Simulation summary

When the band of the torsion of OH bonded to Si (one mode per cell) at the reacting site before the step O-Ru(C5H5)(CO)2* + H2O → O-Ru(OH)(CO)2* + CpH (earlier: RuCpEt(CO)2 binds at O-H and loses Et as C2H6) on α-cristobalite SiO2(101) with a single-silanol density of 4.9 nm⁻² (slab model with a cell area of 1.6 nm²) is calculated with PBEsol (remark: such values missed their lab check in r2SCAN+rVV10; less sure, as it couples to atoms that were held), the harmonic wavenumber is 611 cm-1.